An In atom (neighbours O at 2.10, 2.15, 2.16, 2.19, 2.36 and 2.36 Å; nearest metal In at 3.12 Å; 4.72 Å from the defect) at an O vacancy with one H 3.2 Å away (charge 0; as H on metal; the missing O was bonded to 4 In; the metals nearest to the vacant site are In at 1.9 Å, In at 2.0 Å, In at 2.4 Å, In at 3.8 Å and In at 3.8 Å) in amorphous In-Ga mixed oxide with a molar In-to-Ga ratio of 3:1 was studied in HSE06 on r²SCAN geometries (remark: not checked against measurements; a learned potential made the glass; it may ionize in a larger cell; this method's Ga and In couplings were 30 to 70% too small in two measured radicals; the isotropic part lacks core polarization; this form is never the stable one in HSE06), where its isotropic part of the ¹¹⁵In hyperfine tensor equals 144 MHz, its weakest principal hyperfine coupling to the indium-115 nucleus equals 141 MHz, its principal value of A(¹¹⁵In) with the second-largest magnitude equals 141 MHz and its ¹¹⁵In A-tensor principal value (largest by absolute value) equals 148 MHz.